DFT results

| crystal | symmetry | case | method | result |
|---|---|---|---|---|
| ZrVGe | I4/mmm | - | DFT-r2SCAN | volume 16.9 Å³ per atom |
| Mg$_2$PdAu$_4$Zn | P4/mmm, no. 123 | mercury incorporated on the gold sublattice (Hg$_{\mathrm{Au}}$), site fraction 1/16 | DFT-r2SCAN | energy of substitution 0.57 eV |
| Ca$_4$As$_7$P | Cm, no. 8 | - | DFT-r2SCAN | crystal density 4.355 g/cm³; average nearest-neighbor distance ⟨d$_{NN}$⟩ 2.652 Å; length of lattice vector a 8.797 Å; cell length b 7.455 Å; unit cell dimension c 8.896 Å; conventional unit cell angle β 110.7 degrees |
| MgSe$_2$ | Pnnm, no. 58 | neutral magnesium self-interstitial (Mg$_{\mathrm{i}}$), 24-atom host supercell, Se-rich regime | DFT-PBEsol | energy of formation 2.08 eV |